crystal  symmetry  case  method  nearest-neighbour distance dNN of F (neighbour: Al), charge +1 [Å]  nearest-neighbour distance dNN of F (neighbour: Al), charge -1 [Å]
zinc-blende AlP  -  F_i  HSE06 hybrid DFT  1.75  2.08
AlSb  -  F_i  HSE06 hybrid DFT  1.73  1.93
ordered In0.75Al0.25As  P-43m  F_i, atomically ordered alloy  HSE06 hybrid DFT  1.79  1.82